Calculations on CaRh3Sn2 [P6/mmm, #191] with DFT (r2SCAN) yield a density of 8.227 g/cm³, an average distance from each atom to its closest neighbor of 2.748 Å, a unit-cell edge length a of 5.819 Å, a c of 4.035 Å and a ⟨d⟩ from the Sn site to its 6 NNs of 2.625 Å.
Calculations on Y5Ti3N8 [R-3m, #166] with DFT (r2SCAN) yield a density of 5.838 g/cm³, an average distance from each atom to its closest neighbor of 2.266 Å, a unit-cell edge length a of 6.541 Å, a c of 16.13 Å and a ⟨d⟩ from the Ti site to its 6 NNs of 2.220 Å.
Calculations on Co2Pd2Pt3 [Imm2] with DFT-PBEsol yield a density of 15.74 g/cm³, an average distance from each atom to its closest neighbor of 2.635 Å, a unit-cell edge length a of 2.696 Å, a lattice parameter b of 3.764 Å, a c of 19.05 Å and a ⟨d⟩ from the Pt site to its 12 NNs of 2.702 Å.
With hybrid DFT (HSE06), we obtain for In3GaAl3P7 [R3m, #160] a density of 3.739 g/cm³, an average distance from each atom to its closest neighbor of 2.409 Å, a unit-cell edge length a of 3.994 Å, a c of 68.66 Å and a ⟨d⟩ from the P site to its 4 NNs of 2.449 Å.
With DFT (r2SCAN), we obtain for Ca2Cu3PdGe2P2 [C2, #5] a density of 5.828 g/cm³, an average distance from each atom to its closest neighbor of 2.523 Å, a unit-cell edge length a of 5.740 Å, a lattice parameter b of 10.09 Å, a c of 5.751 Å and a β (conventional cell) of 90.45 °.
With DFT-PBEsol, we obtain for Y2NOCl [P3m1, #156] a density of 4.702 g/cm³, an average distance from each atom to its closest neighbor of 2.363 Å, a unit-cell edge length a of 3.800 Å, a c of 6.871 Å and a ⟨d⟩ from the Y site to its 4 NNs of 2.234 Å.
Calculations on In4GaAs3Bi2 [Imm2, #44] with DFT (r2SCAN) yield a density of 7.670 g/cm³, an average distance from each atom to its closest neighbor of 2.782 Å, a unit-cell edge length a of 3.967 Å, a lattice parameter b of 5.858 Å, a c of 21.83 Å and a ⟨d⟩ from the Bi site to its 6 NNs of 3.160 Å.
With DFT (r2SCAN), we obtain for TiRu2MoN4 [P-3m1, #164] a density of 8.376 g/cm³, an average distance from each atom to its closest neighbor of 2.120 Å, a unit-cell edge length a of 2.888 Å, a c of 11.03 Å and a ⟨d⟩ from the Ti site to its 6 NNs of 2.058 Å.
With DFT-PBEsol, we obtain for Sb2CrO2S3 [I4/mmm, #139] (collinear AFM, moments changing sign from one (110) plane to the next) a density of 5.647 g/cm³ and an average distance from each atom to its closest neighbor of 2.279 Å.
Calculations on AgNi3Al4 [P4/mmm, #123] with DFT (r2SCAN) yield a density of 6.370 g/cm³, an average distance from each atom to its closest neighbor of 2.499 Å, a unit-cell edge length a of 5.897 Å, a c of 2.938 Å and a ⟨d⟩ from the Ag site to its 8 NNs of 2.658 Å.
Calculations on Ta4W3Ru [C2/m, #12] with DFT (r2SCAN) yield a density of 17.23 g/cm³, an average distance from each atom to its closest neighbor of 2.767 Å, a unit-cell edge length a of 9.085 Å, a lattice parameter b of 6.426 Å, a c of 10.16 Å and a β (conventional cell) of 116.5 °.
Calculations on C7H4Br2O [P21] with HSE06+D3 yield a density of 2.267 g/cm³, an average distance from each atom to its closest neighbor of 1.274 Å, a unit-cell edge length a of 4.009 Å, a lattice parameter b of 15.02 Å, a c of 6.423 Å and a β (conventional cell) of 90.58 °.
Calculations on Ca3Cr2O7 [I4/mmm, #139] with DFT (r2SCAN) (remark: not the ground state) yield a density of 4.163 g/cm³, an average distance from each atom to its closest neighbor of 2.003 Å, a unit-cell edge length a of 3.694 Å, a c of 19.65 Å and a ⟨d⟩ from the Cr site to its 6 NNs of 1.880 Å.
With DFT (r2SCAN), we obtain for Ti2MoRh [Pm-3m] a density of 8.073 g/cm³, an average distance from each atom to its closest neighbor of 2.698 Å and a unit-cell edge length a of 6.235 Å.
Calculations on C6N6Se3 [P21/m, #11] with rVV10 yield a density of 2.706 g/cm³, an average distance from each atom to its closest neighbor of 1.407 Å, a unit-cell edge length a of 7.586 Å, a lattice parameter b of 6.247 Å, a c of 10.36 Å and a β (conventional cell) of 100.7 °.
With DFT (r2SCAN), we obtain for ZrTaCoNi3 [Cc, #9] a density of 10.69 g/cm³, an average distance from each atom to its closest neighbor of 2.490 Å, a unit-cell edge length a of 8.370 Å, a lattice parameter b of 4.816 Å, a c of 8.288 Å and a β (conventional cell) of 109.3 °.